When a surface Al atom (bonded to 3 O, and to Cl of the adsorbate; 0.3 Å above the adsorbate-free surface's top heavy atom) beside intact adsorbed BCl3 on pristine (0001) facet of α-phase Al2O3 (surface concentration Γ = 0.73 nm⁻²) is calculated with r²SCAN ΔSCF on r²SCAN+rVV10 geometries (remark: its lab check passed, but had no case like this; its calibration, in a metal, may not carry over; at best metastable, as a reacted form is lower; a bond of the surface opens), the Al 2p3/2 binding energy (referenced to the vacuum level of the adsorbate-free surface, calibrated to one measured line) is 78.97 eV. When a surface Al atom (bonded to O and 3 N; 1.8 Å below the surface's top heavy atom; one of 12 alike) of (0001) face of AlN with three quarters of its outermost aluminum atoms bound to OH and the remainder to H2O is calculated with r²SCAN ΔSCF on r²SCAN+rVV10 geometries (remark: its lab check passed, but had no case like this; the slab has an unscreened polarization field; the surface is metastable, as it has a lower form; its calibration, in a metal, may not carry over), the vacuum-referenced Al 2p3/2 core-level binding energy calibrated against one experimental peak is 78.31 eV.